DFT results

Within derived from r²SCAN and from Eliashberg theory (on PBEsol's linear response), cubic LiZrOsSn (F-43m, cubic) is found to have a thermodynamic critical field H_c at 0 K of 73 mT. cubic Mo3Re (Pm-3n, cubic) was studied in derived from r²SCAN and from Eliashberg theory (on PBEsol's linear response), where its thermodynamic critical field H_c at 0 K equals 109 mT. MoB (I41/amd) was studied in derived from r²SCAN and from Eliashberg theory (on PBEsol's linear response), where its thermodynamic critical field H_c at 0 K equals 5 mT.